Calculated properties

amorphous InGaZnO4 generated with a cooling rate of 3 K/ps, O atom (of those within 4 Å) whose 1s level changes most at an O vacancy (charge +2) | LAK on r2SCAN geometries (remark: such values missed their lab check; a learned potential made the glass; some sites aren't minima in HSE06; some sites include a lasting rearrangement of the glass) | unsigned ¹⁷O QCC (C_Q), avg. of 28 sites 3.67 MHz | 28-site minimum of the magnitude of C_Q = eQV_zz/h for O-17 1.67 MHz | upper end of the range of ¹⁷O C_Q magnitudes across 28 sites 6.43 MHz | SD (1σ) of abs(C_Q) for ¹⁷O over 28 sites 1.33 MHz | site-averaged magnitude of C_Q for ¹⁷O coordinated to 2 In and 2 Ga (3 sites) 2.31 MHz | size of the quadrupole coupling C_Q of ¹⁷O (mean over the 3 sites where it's bonded to 2 In, 1 Ga and 1 Zn) 2.38 MHz